Calculated properties

Ba2NiCoN2 (space group Pmmm)
functional: r2SCAN + spin-orbit coupling
MAE per unit volume: 0.23 MJ/m³
E$_{MCA}$: 0.16 meV per magnetic atom

orthorhombic PdSe$_2$ (001) covered by tetragonal SnO (001)
functional: r2SCAN+rVV10 with HSE06 band edges
CBO (SnO relative to PdSe$_2$): -0.30 eV